1. rhombohedral CrInO2 in R-3m, no. 166: PBEsol density of states within about 0.4 eV of the Fermi energy 0.369 states/eV per atom, spin polarisation near the Fermi level 72.27 %, largest single-site spin moment (m_max) 2.467 Bohr magnetons
2. hexagonal Bi2InPd6 in P-62m, no. 189, (10-10) surface, 13.0 Å thick: PBEsol density of states within about 0.2 eV of the Fermi energy 0.350 states/eV per atom
3. orthorhombic C2NiTi4 in Cmcm, no. 63: r2SCAN+rVV10 density of states within about 0.4 eV of the Fermi energy 0.537 states/eV per atom
4. hexagonal Hf10In3Sb3 in P-62m, no. 189, Zn_In defect, 1 out of 6: PBEsol substitutional energy 0.0 eV
5. PbHfO3 in Ima2: SCAN (remark: doubtful: it includes the strain energy of another functional's geometry) formation energy from the elements -2.8 eV atom⁻¹
6. AgZnGa in P3m1: PBEsol (remark: without LO-TO splitting) top zone-centre optical mode 194 1/cm
7. Ta4Co5 in I4/mmm, (100) surface, 4.0 Å film: SevenNet-0 (machine-learned potential) surface energy γ 2.9 J/m²
8. rhombohedral AsAu3H3La3P2 in R3, no. 146: PET-OMat-S+D3(BJ) (machine-learned potential) formation energy from the elements -0.9 eV atom⁻¹